DFT results

Task: estimate the PBEsol result for Mg3Ni5PdSb3 (space group Imm2, orthorhombic).
Answer: E_form -0.30 eV/atom

Q: What does optB88-vdW give for CsRbV2N4 (space group F-43m, cubic)?
A: The calculated energy gap is 0.55 eV.

Task: estimate the r2SCAN result for CdZnSnSe4 (space group I-4, tetragonal).
Answer: static dielectric constant ε_0 10.4

Task: estimate the r2SCAN result for Mo3Rh2Co (space group P-6m2, hexagonal).
Answer: lowest ω_opt(Γ) (< 0 if imaginary) 66.18 cm⁻¹

Task: estimate the SCAN result for SrNiAuCd (space group R3m, rhombohedral).
Answer: N(E) within ~0.2 eV of E_F 0.455 states/eV per atom and Fermi velocity averaged over the Fermi surface 5.482 10⁵ m/s

Q: What does PBEsol+U give for BaMgOS (space group P63mc)?
A: The hole effective mass (harmonic mean over directions) is 2.978 m₀, the shear modulus (VRH average) is 24.67 GPa, the polycrystalline Young's modulus (Hill) is 64.82 GPa, the c11 is 92.49 GPa and the c12 is 46.97 GPa.

Q: What does PBEsol give for Pb3As4 (space group P-43m, cubic)?
A: The Poisson's ratio (Hill) is 0.294, the isotropic aggregate V_P is 2.457 km/s, the transverse wave speed c_T in a polycrystalline solid is 1.327 km/s and the Debye temperature Θ_D from the average sound velocity is 144.1 K.

Task: estimate the DD-r²SCANH result for BeS (space group P4_2/mnm, tetragonal).
Answer: calculated energy gap 4.91 eV
In experiments on BeS (F-43m), the band gap is 5.5 eV.

Task: estimate the PET-OMat-S (machine-learned potential) result for SnSi2 (space group I4_1/amd, tetragonal).
Answer: average lattice thermal conductivity at room temperature 36.16 W/mK, lattice thermal conductivity κ_⊥ (normal to c) at room temperature 42.07 W/mK, c-axis κ_lat at room temperature 24.34 W/mK and average κ_L at room temperature (isotopically pure) 40.99 W/mK

Task: estimate the r2SCAN result for HfSn2GeO8 (space group Cmmm, orthorhombic).
Answer: conduction-band effective mass 0.30 m₀

Task: estimate the rVV10 result for LuAlBr2Cl4 (space group P1, triclinic).
Answer: cell volume per atom 27.1 Å³ per atom

Task: estimate the HSE06 result for Nb2IrPt5 (space group I4/mmm, tetragonal).
Answer: cell volume per atom 15.4 Å³ per atom

Q: What does PBEsol give for NaLaIn2Cl6 (space group R3, rhombohedral) (remark: doubtful)?
A: The hole effective mass (harmonic mean over directions) is 4.277 m₀.

Task: estimate the PBEsol result for WMo2Cr (space group F-43m) (-1.5% biaxial strain in the (001) plane).
Answer: cell volume per atom 14.2 Å³ per atom

Task: estimate the PBEsol result for B2NP (space group P-4m2).
Answer: hole effective mass (harmonic mean over directions) 0.298 m₀, shear modulus (VRH average) 211.6 GPa, polycrystalline Young's modulus (Hill) 489.4 GPa, c11 523.2 GPa and c12 54.54 GPa

Q: What does r²SCAN+rVV10 give for B4AlSb3As2 (space group Imm2, orthorhombic) (under uniaxial strain of +2.25% in the [001] direction, other dimensions fixed)?
A: The N(E) within ~0.2 eV of E_F is 0.065 states/eV per atom.

Q: What does PET-MAD-S 1.6 (machine-learned potential) give for Rb2LiAlF6 (space group P-3m1, trigonal) (-3% (11-20) biaxial strain, out-of-plane dimension fixed) (remark: without LO-TO splitting)?
A: The highest optical phonon frequency at Γ is 766 cm⁻¹.

Task: estimate the PBEsol result for FePbF6 (space group Fm-3m).
Answer: N(E) within ~0.2 eV of E_F 0.243 states/eV per atom, spin polarization P close to the Fermi level 100 %, shear modulus (VRH average) 22.28 GPa, polycrystalline Young's modulus (Hill) 58.83 GPa, largest local spin magnetic moment μ_spin 3.354 μ_B and Poisson's ratio (Hill) 0.320

Q: What does r2SCAN give for MoRuCu (space group I4mm)?
A: The E_form is 0.16 eV/atom.

Task: estimate the r2SCAN result for Ca2Pt2Sn (space group Immm).
Answer: lowest ω_opt(Γ) (< 0 if imaginary) 74.32 cm⁻¹, electron-phonon coupling strength λ 0.439 and electronic mean free path at room temperature 7.426 nm

Task: estimate the LDA result for AlPS4 (space group I-4, tetragonal) (+1.5% (001) biaxial strain, out-of-plane dimension fixed).
Answer: calculated minimum direct band gap 2.519 eV

Q: What does r2SCAN give for In2Al2N3P (space group C2, monoclinic)?
A: The cell volume per atom is 14.8 Å³ per atom.

Q: What does MACE-MPA-0 (machine-learned potential) give for ordered Hg0.75Zn0.25Se (space group R3m, rhombohedral) (-1% (11-20) biaxial strain)?
A: The lowest ω_opt(Γ) (< 0 if imaginary) is 17.53 cm⁻¹.

Q: What does PBEsol give for RbBaSrTlI6 (space group R3)?
A: The conduction-band effective mass is 1.06 m₀.